WC predicts that SrLa2HfO6 in #148 has a calculated minimum direct band gap of 4.258 eV.